{"compound": "3C-SiC", "space_group": "F-43m", "system": "under 10 GPa pressure", "experimental value": "SiC (cubic, F-43m) at ambient pressure: smallest direct gap = 6.0 eV (300 K)", "method": "GW (G0W0 from PBE)", "theoretical lowest direct band-gap energy E_dir [eV]": 5.687}